DFT results

Compound; Space group; Functional; Volume [Å³ per atom]
RaReH9; #194; r²SCAN; 11
NaBiCdO4; #74; r²SCAN; 15